{"formula": "sodium thallium bismuth iodide Na2TlBiI6", "sg": "R3, No. 146", "xc": "r2SCAN", "average high-frequency dielectric constant": 4.595, "directionally averaged long-wavelength refractive index": 2.144}
{"formula": "lithium calcium lead bromide Li2CaPbBr6", "sg": "R3, No. 146", "xc": "PBEsol", "average high-frequency dielectric constant": 4.029, "directionally averaged long-wavelength refractive index": 2.007, "double refraction (ne − no)": -0.028}